Computed values

1. zeta-Mn2N (Pbcn): r2SCAN (remark: metallic, and in good metals electrons carry most of the heat) bulk modulus divided by modulus of rigidity 1.30, longitudinal speed of sound 6.05 km s⁻¹, sound velocity vT (shear mode) 3.73 km s⁻¹, mean sound speed 4.11 km s⁻¹, Debye temperature TD 549 K, κph,min 1.5 W/m·K
2. Pt2 Rh1 W2 (C2/m): r2SCAN average Bader volume per W atom 13.9 Å³, average Bader volume per Rh atom 14.6 Å³, average Bader volume per Pt atom 16.4 Å³